DFT results

We ran harmonic transition-state theory on r²SCAN+rVV10//rev-vdW-DF2 on the elementary step SiH<sub>4</sub>* → SiH<sub>3</sub>* + H* on the Si termination of tetragonal MoSi<sub>2</sub>(112) at 6.5 nm⁻² Br precoverage (surface cell area 1.24 nm²) (remark: the same calculation in rev-vdW-DF2 missed its lab check on clean surfaces' barriers; the surface itself rearranges; the layer rearranges into a higher form than its reference, and a lower one may exist; the layer has a lower arrangement that the search missed) and found that its log10 of the reverse rate constant in s⁻¹ at 300 °C, per site at unit coverages is 6.9.
We ran harmonic transition-state theory on rev-vdW-DF2 on CoCl<sub>2</sub>* → CoCl* + Cl* on Si-precovered Co/Si-terminated CoSi(100) (13.7 Si/nm²) (surface cell area 1.17 nm²) (remark: this method missed its lab check on clean surfaces' barriers; the surface itself rearranges; the layer rearranges into a higher form than its reference, and a lower one may exist; the saddle has no imaginary mode on a rigid slab) and found that its log10 of the reverse rate constant in s⁻¹ at 300 °C, per site at unit coverages is 4.3.
When the reaction HCHO* → HCO* + H* on Ru(0001) precovered with 2.9 tmm per nm² (1.02 nm² cell, tmm: trimethylenemethane) is calculated with harmonic transition-state theory on r²SCAN+rVV10//rev-vdW-DF2 (remark: the same calculation in rev-vdW-DF2 missed its lab check on clean surfaces' barriers; an adsorbed state may be short-lived), the log10 of the reverse rate constant in s⁻¹ at 300 °C, per site at unit coverages is 8.9.
We ran harmonic transition-state theory on rev-vdW-DF2 on the reaction N2* → 2 N* on Sc/Si-terminated ScSi(010) (axes c < a < b) (remark: this method missed its lab check on barriers; a lower minimum than the products' lies just after the saddle; an earlier saddle may be higher; no saddle was found on the path) and found that its log10 of the reverse rate constant in s⁻¹ at 300 °C, per site at unit coverages is 1.8.
We ran harmonic transition-state theory on RPBE//rev-vdW-DF2 on AlH(CH<sub>3</sub>)<sub>2</sub>* → Al(CH<sub>3</sub>)<sub>2</sub>* + H* on Ni-precovered Al/Ni-terminated NiAl(110) (22.4 Ni/nm²) (surface cell area 0.94 nm²) (remark: an adsorbed state may be short-lived) and found that its log10 of the reverse rate constant in s⁻¹ at 300 °C, per site at unit coverages is 9.4.
When the carbon-depositing step CNH* → NH* + C* on mixed aluminum/cobalt-terminated CoAl(110) is calculated with harmonic transition-state theory on rev-vdW-DF2 (remark: this method missed its lab check on barriers), the log10 of the reverse rate constant in s⁻¹ at 300 °C, per site at unit coverages is -0.1.
We ran harmonic transition-state theory on optB88-vdW//rev-vdW-DF2 on the TaN(10-11) surface reaction TaNI<sub>4</sub>* → TaNI<sub>3</sub>* + I* (ε phase, N-terminated slab) (remark: the same calculation in rev-vdW-DF2 missed its lab check on barriers) and found that its log10 of the reverse rate constant in s⁻¹ at 300 °C, per site at unit coverages is 0.2.
We ran harmonic transition-state theory on rev-vdW-DF2 on the reaction cyclo[CCCHCHCH]* → CHCHCHCC* on Al/Cu-terminated η2-CuAl(001) (axes b < c < a) (remark: this method missed its lab check on barriers; the surface itself rearranges) and found that its log10 k<sub>b</sub>(300 °C) in s⁻¹, backward reaction is 8.5.
When the reaction Si3H8* → SiH3SiH2SiH2* + H* on Si-terminated CoSi2(111) precovered with 2.7 Me-amd per nm² (1.49 nm² cell, Me-amd: N,N'-dimethylacetamidinate) is calculated with harmonic transition-state theory on r²SCAN+rVV10//rev-vdW-DF2 (remark: the same calculation in rev-vdW-DF2 missed its lab check on clean surfaces' barriers; the layer rearranges into a lower form than its reference; the layer has a lower arrangement that the search missed), the log10 of the reverse rate constant in s⁻¹ at 300 °C, per site at unit coverages is -0.8.
We ran harmonic transition-state theory on optB88-vdW//rev-vdW-DF2 on the reaction NH3* + F* → NH2* + HF* on Al-terminated D023-ZrAl3(110) (remark: the same calculation in rev-vdW-DF2 missed its lab check on barriers) and found that its log10 of the reverse rate constant in s⁻¹ at 300 °C, per site at unit coverages is 7.4.
When the SiI<sub>3</sub>CH<sub>2</sub>CHCH<sub>2</sub>* → CH<sub>2</sub>CHCH<sub>2</sub>* + SiI<sub>3</sub>* step on the Ni/Si-terminated NiSi(010) slab (bulk axes ordered b < a < c) is calculated with harmonic transition-state theory on rev-vdW-DF2 (remark: this method missed its lab check on barriers; an adsorbate has partly split; only an estimate, as no saddle converged), the log10 of the reverse rate constant in s⁻¹ at 300 °C, per site at unit coverages is -0.5.
We ran harmonic transition-state theory on rev-vdW-DF2 on the reaction H2* + I* → HI* + H* on Al-terminated Al3Ta(110) precovered with 6.5 I per nm² (surface cell area 1.4 nm²) (remark: this method missed its lab check on clean surfaces' barriers; the surface itself rearranges; the layer rearranges into a lower form than its reference; the layer has a lower arrangement that the search missed; the layer rearranges into a higher form than its reference, and a lower one may exist; only an estimate, as no saddle converged) and found that its log10 of the reverse rate constant in s⁻¹ at 300 °C, per site at unit coverages is 2.6.
We ran harmonic transition-state theory on optB88-vdW//rev-vdW-DF2 on cleavage of bromine from surface-bound SiBr<sub>3</sub>CH<sub>3</sub>, with SiBr<sub>2</sub>CH<sub>3</sub> and Br both staying adsorbed, on Mo<sub>5</sub>Si<sub>3</sub>(110) terminated by silicon (remark: the same calculation in rev-vdW-DF2 missed its lab check on barriers; DFT didn't follow the whole path) and found that its log10 of the reverse rate constant in s⁻¹ at 300 °C, per site at unit coverages is -4.3 and its log10 of the fraction of gas-phase collisions with the surface that lead to reaction at 300 °C is -2.9.
We ran harmonic transition-state theory on rev-vdW-DF2 on SiH<sub>3</sub>CH<sub>3</sub>* dissociation into SiH<sub>2</sub>CH<sub>3</sub>* and H* on Si-terminated Mo<sub>3</sub>Si(110) with 17.7 preadsorbed Mo atoms per nm² (surface cell area 1.35 nm²) (remark: this method missed its lab check on clean surfaces' barriers; an adsorbed state may be short-lived; no saddle, as the path falls straight to the products; may be too fast, as any rise to the separated fragments isn't counted; a reactant or product has no intact minimum; further bonds break past the saddle) and found that its log10 of the reverse rate constant in s⁻¹ at 300 °C, per site at unit coverages is -1.8.
We ran harmonic transition-state theory on optB88-vdW//rev-vdW-DF2 on the reaction SiH2Cl2* → SiHCl2* + H* on Si-terminated tetragonal WSi2(112) precovered with 14.5 O per nm² (1.24 nm² cell) (remark: the same calculation in rev-vdW-DF2 missed its lab check on clean surfaces' barriers; the surface itself rearranges; the layer rearranges into a higher form than its reference, and a lower one may exist; an adsorbed state may be short-lived; the layer rearranges into a lower form than its reference; the layer has a lower arrangement that the search missed; the barrier may be too high, as the path starts above the reactants' lowest state; may include a further rebuilding of the surface) and found that its log10 of the reverse rate constant in s⁻¹ at 300 °C, per site at unit coverages is -4.0.
When SiH<sub>3</sub>Cl* dissociation into SiH<sub>2</sub>Cl* and H* on Si-terminated NbSi<sub>2</sub>(10-12) with 6.5 preadsorbed Br atoms per nm² (surface cell area 1.53 nm²) is calculated with harmonic transition-state theory on RPBE//rev-vdW-DF2 (remark: the surface itself rearranges; the layer rearranges into a higher form than its reference, and a lower one may exist; getting through the layer probably has a higher barrier), the log10 of the reverse rate constant in s⁻¹ at 300 °C, per site at unit coverages is 6.8 and the log10(reaction probability per collision from the gas) at 300 °C, site blocking by the layer ignored is -17.9.
We ran harmonic transition-state theory on rev-vdW-DF2 on N<sub>2</sub>O* → N<sub>2</sub>* + O* on Rh(111) precovered with 9.9 O/nm² (surface cell area 1.01 nm²) (remark: this method missed its lab check on clean surfaces' barriers; the layer rearranges into a higher form than its reference, and a lower one may exist; the barrier may be far too high, as the path may not begin at the reactant's lowest pose; the search may have missed a lower arrangement of the layer) and found that its log10 of the reverse rate constant in s⁻¹ at 300 °C, per site at unit coverages is -9.6.
When dissociation of adsorbed Pt(cyclo[C(CH<sub>2</sub>)CHCHCHCH]) into Pt* and cyclo[C(CH<sub>2</sub>)CHCHCHCH]* on Pt(111) is calculated with harmonic transition-state theory on r²SCAN+rVV10//rev-vdW-DF2 (remark: the same calculation in rev-vdW-DF2 missed its lab check on barriers), the log10 of the reverse rate constant in s⁻¹ at 300 °C, per site at unit coverages is 7.8.
We ran harmonic transition-state theory on RPBE//rev-vdW-DF2 on the reaction Rh(C2H4)2(Cp)* → Rh(cyclo[CCHCHCHCH])(C2H4)2* + H* on Si-terminated MnP-type RhSi(011) (axes b < a < c) (remark: an adsorbate's ring lies on the surface, and has nearly left its metal) and found that its log10 of the reverse rate constant in s⁻¹ at 300 °C, per site at unit coverages is 5.5.
We ran harmonic transition-state theory on r²SCAN+rVV10//rev-vdW-DF2 on BBr* + * → B* + Br* on Mo(111), with * a surface site (remark: the same calculation in rev-vdW-DF2 missed its lab check on barriers; no saddle, as the path falls straight to the products; a reactant or product has no intact minimum) and found that its log10 of the reverse rate constant in s⁻¹ at 300 °C, per site at unit coverages is -38.3.
We ran harmonic transition-state theory on RPBE//rev-vdW-DF2 on Si<sub>2</sub>H<sub>6</sub>* dissociation into SiH<sub>3</sub>SiH<sub>2</sub>* and H* on Si-terminated TaSi<sub>2</sub>(10-12) with 7.9 preadsorbed Br atoms per nm² (surface cell area 1.53 nm²) (remark: the surface itself rearranges; an adsorbed state may be short-lived; the layer has a lower arrangement that the search missed; the saddle has no imaginary mode on a rigid slab; the layer rearranges into a higher form than its reference, and a lower one may exist; may include a further rebuilding of the surface; DFT didn't follow the whole path) and found that its log10 of the reverse rate constant in s⁻¹ at 300 °C, per site at unit coverages is 7.5.
When the SiH<sub>2</sub>Cl<sub>2</sub>* → SiH<sub>2</sub>Cl* + Cl* step on CsCl-type RuSi(110) with Ru/Si termination and a tmm precoverage of 2.1 nm⁻² (0.97 nm² cell, tmm: trimethylenemethane) is calculated with harmonic transition-state theory on r²SCAN+rVV10//rev-vdW-DF2 (remark: the same calculation in rev-vdW-DF2 missed its lab check on clean surfaces' barriers; the barrier may be far too high, as the path may not begin at the reactant's lowest pose), the log10 of the reverse rate constant in s⁻¹ at 300 °C, per site at unit coverages is 1.6 and the log10(reaction probability per collision from the gas) at 300 °C, site blocking by the layer ignored is 0.0.
We ran harmonic transition-state theory on optB88-vdW//rev-vdW-DF2 on the reaction SiH2I2* → SiH2I* + I* on Si-terminated IrSi(011) (axes b < a < c) precovered with 4.4 PF3 per nm² (surface cell area 1.57 nm²) (remark: the same calculation in rev-vdW-DF2 missed its lab check on clean surfaces' barriers; an adsorbed state may be short-lived) and found that its log10 of the reverse rate constant in s⁻¹ at 300 °C, per site at unit coverages is -1.4.
When the surface reaction Al(C2H5)3* + RuCl2(CO)3* ⟶ Al(C2H5)3Cl* + RuCl(CO)3* on the Al/Ru-terminated RuAl(110) slab is calculated with harmonic transition-state theory on rev-vdW-DF2 (remark: this method missed its lab check on barriers; a bond is so stretched that an adsorbate may be little more than its pieces; the barrier may be too low, as DFT didn't follow the whole path), the log10 of the reverse rate constant in s⁻¹ at 300 °C, per site at unit coverages is 4.2.